First-principles data

crystal, space group, theory, result
Bi3S4, R-3m, r2SCAN+rVV10, cell volume per atom 26 Å^3/atom
Al3Cu2PdY3, #189, DFT (r2SCAN), minimum palladium–aluminum bond distance d_min 2.64 Å; minimum copper–aluminum bond distance d_min 2.74 Å; minimum yttrium–palladium bond distance d_min 2.93 Å
EuZnH4, Pnma, DFT (r2SCAN), hydrogen 1s occupation number per atom 1.3; occupied H 1s band centre relative to the VBM -5.07 eV
PbAl2Se4O12, #1, DFT (r2SCAN), cell volume per atom 13 Å^3/atom